compound	symmetry	system	functional	remark	²⁹Si Fermi contact term [MHz]	A_dip(²⁹Si) (A∥ = A_iso + 2A_dip) [MHz]
quartz (silicon dioxide)	P3221	Al_{Si}-F_{i}, charge -1, spin 1/2, about C1 symmetry, nucleus: Si with 4 O at 1.63 to 1.70 Å and 1 F at 1.75 Å, 1.7 Å from the atom with the most spin	HSE06 hybrid DFT	the isotropic part lacks core polarization	29.2	-1.24
diamond cubic silicon	Fd-3m	Mn_{Si}, charge 0, spin 3/2, about C3v symmetry, nucleus: Si with 3 Si at 2.33 to 2.36 Å and 1 Mn at 2.48 Å, 2.48 Å from the atom with the most spin, mean of 3 alike	r2SCAN on HSE06 geometries	may be spin-contaminated; the isotropic part lacks core polarization	43.4	7.36